HSE06 predicts that tetragonal ordered Cs$_{0.5}$Rb$_{1.5}$N$_3$I [P4] has a formation energy of -0.63 eV per atom. r2SCAN predicts that L12 AuAg$_3$ [Pm$\bar{3}$m] has a formation energy of -0.06 eV per atom. r2SCAN predicts that rhombohedral BaInCu$_2$ [R3m] has a formation energy of -0.17 eV per atom. BEEF-vdW gives monoclinic BiIn$_2$LaTe$_6$ [Cm] a formation energy of -0.54 eV per atom. PBEsol predicts that TaW2CN2 [Cm] has a formation energy of -0.66 eV per atom. LDA gives tetragonal BaRuAs [P4/nmm] a formation energy of -0.69 eV per atom. AM05 gives trigonal Na$_2$TiF$_6$ [P$\bar{3}$1m] (remark: doubtful: it includes the strain energy of another functional's geometry) a formation energy of -3.13 eV per atom. r2SCAN predicts that monoclinic Cs$_2$BaMg$_2$S$_4$ [C2/m] has a formation energy of -1.76 eV per atom. SevenNet-l3i5 (machine-learned potential) gives tetragonal LaNaOTe [P4/nmm] a formation energy of -2.17 eV per atom. PET-OMAD-S+D3(BJ) (machine-learned potential) gives Cd2Al2Se3Te2 [P-3m1] a formation energy of -0.45 eV per atom. HSE06 predicts that rhombohedral ordered Ga$_{0.8}$Al$_{0.2}$As$_{0.2}$P$_{0.8}$ [R3m] (remark: doubtful: it includes the strain energy of another functional's geometry) has a formation energy of -0.54 eV per atom. r2SCAN predicts that orthorhombic InGa$_2$SbAs$_2$ [Imm2] has a formation energy of -0.32 eV per atom.